{"formula": "CaFe3O13P3", "sg": "P21/m, monoclinic", "xc": "r2SCAN+U", "remark": "without LO-TO splitting", "top zone-centre optical mode [cm^-1]": 1187}
{"formula": "Ag2O4SiZn", "sg": "Pc, monoclinic", "xc": "r²SCAN", "remark": "without LO-TO splitting", "top zone-centre optical mode [cm^-1]": 930}
{"formula": "Ca6ZrO8", "sg": "Fm-3m", "xc": "r²SCAN", "remark": "without LO-TO splitting", "top zone-centre optical mode [cm^-1]": 607}
{"formula": "zircon-type CrEuO4", "xc": "PBEsol+U", "remark": "without LO-TO splitting", "top zone-centre optical mode [cm^-1]": 909}